{"formula": "ordered Si0.5Ge0.5", "sg": "Pmma", "case": "(100)-oriented surface, 3.9 Å slab, dangling bonds saturated with H", "xc": "PET-OMAD-S (machine-learned potential)", "excess energy per unit surface area vs. the bulk and free H2 molecules [J m-2]": 0.214}
{"formula": "4H-germanium", "case": "(0001)-oriented surface, 6.7 Å slab, dangling bonds saturated with H", "xc": "DFT-PBE", "excess energy per unit surface area vs. the bulk and free H2 molecules [J m-2]": 0.229}